Computed values

reaction Ru(cymene)(chd)* → Ru(cyclo[CH2CHCHCHCHCH])(cymene)* + H* on Ru(0001), chd: 1,3-cyclohexadiene, cymene: p-cymene
functional: harmonic transition-state theory on rev-vdW-DF2
remark: this method missed its lab check on barriers
log10(kf/s⁻¹) at 200 °C: 5.8
log10(kf/s⁻¹) at 300 °C: 7.2
log10(kf/s⁻¹) at 400 °C: 8.1
log10 of the reverse rate coefficient in s⁻¹ per surface site at 300 °C, for unit coverages of the reacting species: -16.7
log10 of the reactive sticking coefficient at 300 °C: 0.0

elementary step cyclo[CH₂CH₂CH₂CH₂CH₂CH]* → cyclo[CH₂CH₂CH₂CH₂CHCH]* + H* on the Mo(321) surface
functional: harmonic transition-state theory on r2SCAN+rVV10//rev-vdW-DF2
remark: the same calculation in rev-vdW-DF2 missed its lab check on barriers
log10(kf/s⁻¹) at 200 °C: 12.5
log10(kf/s⁻¹) at 300 °C: 12.6
log10(kf/s⁻¹) at 400 °C: 12.7
log10 of the reverse rate coefficient in s⁻¹ per surface site at 300 °C, for unit coverages of the reacting species: 5.8

COH* → OH* + C* on O-precovered Rh(111) (6.0 O/nm²), simulation cell of 1.01 nm² in the surface plane
functional: harmonic transition-state theory on optB88-vdW//rev-vdW-DF2
remark: the same calculation in rev-vdW-DF2 missed its lab check on clean surfaces' barriers
log10(kf/s⁻¹) at 200 °C: -7.6
log10(kf/s⁻¹) at 300 °C: -4.1
log10(kf/s⁻¹) at 400 °C: -1.6
log10 of the reverse rate coefficient in s⁻¹ per surface site at 300 °C, for unit coverages of the reacting species: 6.2

reaction Hf(cyclo[CCHCHCHCH])* → Hf* + cyclo[CCHCHCHCH]* on Si-terminated HfSi(210) (axes b < c < a)
functional: harmonic transition-state theory on r2SCAN+rVV10//rev-vdW-DF2
remark: the same calculation in rev-vdW-DF2 missed its lab check on barriers
log10(kf/s⁻¹) at 200 °C: -18.3
log10(kf/s⁻¹) at 300 °C: -12.7
log10(kf/s⁻¹) at 400 °C: -8.8
log10 of the reverse rate coefficient in s⁻¹ per surface site at 300 °C, for unit coverages of the reacting species: 0.5

N(CH₃)₂ transfer from adsorbed Al(N(CH₃)₂)2F to the Al-terminated Al₃Ta(110) surface to leave adsorbed Al(N(CH₃)₂)F
functional: harmonic transition-state theory on RPBE//rev-vdW-DF2
log10(kf/s⁻¹) at 200 °C: 2.8
log10(kf/s⁻¹) at 300 °C: 4.6
log10(kf/s⁻¹) at 400 °C: 5.9
log10 of the reverse rate coefficient in s⁻¹ per surface site at 300 °C, for unit coverages of the reacting species: 6.2
log10 of the reactive sticking coefficient at 300 °C: -1.4

formation of SiH* and hfac* from SiHOC(CF₃)(CHC(CF₃)(O))* on the (211) facet of Ir, hfac: hexafluoroacetylacetonate
functional: harmonic transition-state theory on optB88-vdW//rev-vdW-DF2
remark: the same calculation in rev-vdW-DF2 missed its lab check on barriers
log10(kf/s⁻¹) at 200 °C: 6.0
log10(kf/s⁻¹) at 300 °C: 7.2
log10(kf/s⁻¹) at 400 °C: 8.1
log10 of the reverse rate coefficient in s⁻¹ per surface site at 300 °C, for unit coverages of the reacting species: 2.9

elementary step Al(CH₃)Cl* → AlCl* + CH₃* on NiAl(110) with mixed Al/Ni termination
functional: harmonic transition-state theory on RPBE//rev-vdW-DF2
log10(kf/s⁻¹) at 200 °C: 3.1
log10(kf/s⁻¹) at 300 °C: 4.7
log10(kf/s⁻¹) at 400 °C: 5.8
log10 of the reverse rate coefficient in s⁻¹ per surface site at 300 °C, for unit coverages of the reacting species: 11.3

C₂H₅(ads) → CH₃(ads) + CH₂(ads) on NiSi₂(111) with Si termination
functional: harmonic transition-state theory on rev-vdW-DF2
remark: this method missed its lab check on barriers
log10(kf/s⁻¹) at 200 °C: -14.0
log10(kf/s⁻¹) at 300 °C: -9.3
log10(kf/s⁻¹) at 400 °C: -5.9
log10 of the reverse rate coefficient in s⁻¹ per surface site at 300 °C, for unit coverages of the reacting species: -5.9

dissociation of COH* into OH* and C* on Si-terminated C49 TiSi₂(021) (lattice parameters a < c < b)
functional: harmonic transition-state theory on optB88-vdW//rev-vdW-DF2
remark: the same calculation in rev-vdW-DF2 missed its lab check on barriers
log10(kf/s⁻¹) at 200 °C: 10.3
log10(kf/s⁻¹) at 300 °C: 10.7
log10(kf/s⁻¹) at 400 °C: 10.9
log10 of the reverse rate coefficient in s⁻¹ per surface site at 300 °C, for unit coverages of the reacting species: -6.7